DFT results

At the r2SCAN level, a (110) film of PdNiCu4 (about 9 Å thick, with Au for the outermost Cu) shows a work function of 5.20 eV.
At the mTASK level, a freestanding sheet of monoclinic PdNb2Te6 (No. 12) (2 layers) shows a work function of 4.49 eV.